Simulation summary

The (10-13) face of Cs8Ag3 (No. 164) was studied in DFT (r2SCAN) (remark: perhaps lowered by a distortion), where its surface energy equals 0.09 J/m².